Q: What does r2SCAN+rVV10 give for WTeSe (space group P6<sub>3</sub>mc, No. 186)?
A: The formation energy from the elements is -0.32 eV per atom.

Task: estimate the DD-RSH-CAM with spin-orbit coupling result for black orthorhombic cesium lead iodide.
Answer: computed DD-RSH-CAM direct–fundamental gap difference E<sub>g</sub>,dir − E<sub>g</sub> 0.00 eV